Calculations on a Ga atom (bonded to 5 O at 1.85 to 2.06 Å) in amorphous In-Ga oxide (In:Ga = 1:5) (defect-free, quenched sample 2) with r2SCAN with semicore states (remark: such values missed their lab check; a learned potential made the glass) yield a C_Q(⁷¹Ga) of -22.1 MHz.

Calculations on gaseous HfCp2(OH) (name: bis(cyclopentadienyl)(hydroxo)hafnium) with r2SCAN-D4//ωB97X-D3(BJ) (remark: not checked against measurements; more diffuse functions might bind the anion more; the ion is at best metastable) yield an adiabatic electron affinity (AEA) of 0.02 eV and a negative-ion vertical detachment energy of 0.12 eV.